Computed values

sinoite (Si2N2O), pair made of an interstitial H atom and a N antisite on the O site, charge -1, spin 1/2, about Cs symmetry by DD-PBE0 on HSE06 geometries (remark: this charge is never the stable one) => combined contribution of all hydrogen atoms to the net spin magnetisation 0.08 electrons, combined contribution of all nitrogen atoms to the net spin magnetisation 0.29 electrons, combined contribution of all oxygen atoms to the net spin magnetisation 0.09 electrons, combined contribution of all silicon atoms to the net spin magnetisation 0.53 electrons
alpha-quartz SiO2 (P3221), P on Si's site next to interstitial H, charge +1, spin 1/2, about C1 symmetry by HSE06 (remark: this charge is never the stable one) => combined contribution of all hydrogen atoms to the net spin magnetisation 0.00 electrons, combined contribution of all oxygen atoms to the net spin magnetisation 0.39 electrons, combined contribution of all phosphorus atoms to the net spin magnetisation 0.60 electrons, combined contribution of all silicon atoms to the net spin magnetisation 0.01 electrons